Calculated properties

When monoclinic CoTh4Se2S [P2/m] is calculated with r²SCAN+rVV10, the density of states at the Fermi level with spin-orbit coupling is 0.61 per eV per atom.
We ran r²SCAN on Ca3SbO6 [R-3] and found that its density of states at the Fermi level with spin-orbit coupling is 0.69 per eV per atom.
When tetragonal Fe3Au2 [I4/mmm] is calculated with r²SCAN, the density of states at the Fermi level with spin-orbit coupling is 0.44 per eV per atom.
When Y3ScAu4 [P4/mmm] is calculated with r²SCAN, the density of states at the Fermi level with spin-orbit coupling is 0.52 per eV per atom.
We ran r²SCAN on cubic MgZrRhIr [F-43m] and found that its density of states at the Fermi level with spin-orbit coupling is 0.15 per eV per atom and its spin-orbit-corrected cohesive energy E_coh is 5.58 eV atom⁻¹.
When DyPdTl [P-62m] is calculated with r²SCAN, the density of states at the Fermi level with spin-orbit coupling is 0.71 per eV per atom.
When tetragonal ScMgPt5Si2 [P4/mmm] is calculated with r²SCAN, the density of states at the Fermi level with spin-orbit coupling is 0.44 per eV per atom and the spin-orbit-corrected cohesive energy E_coh is 5.42 eV atom⁻¹.
When Ni2Rh7Ir2 [P-1] is calculated with r²SCAN, the density of states at the Fermi level with spin-orbit coupling is 1.23 per eV per atom and the spin-orbit-corrected cohesive energy E_coh is 5.33 eV atom⁻¹.
When cubic CaRh4Bi12 [Im-3] is calculated with r²SCAN+rVV10, the density of states at the Fermi level with spin-orbit coupling is 0.37 per eV per atom.
When hexagonal Zr6GaSn2 [P-62m] is calculated with r²SCAN, the density of states at the Fermi level with spin-orbit coupling is 0.69 per eV per atom.
We ran r²SCAN on tetragonal VIr2Zn [P4/mmm] and found that its density of states at the Fermi level with spin-orbit coupling is 0.57 per eV per atom and its spin-orbit-corrected cohesive energy E_coh is 5.18 eV atom⁻¹.
We ran r²SCAN on cubic MgHfCo2 [Fm-3m] and found that its density of states at the Fermi level with spin-orbit coupling is 0.35 per eV per atom and its spin-orbit-corrected cohesive energy E_coh is 4.40 eV atom⁻¹.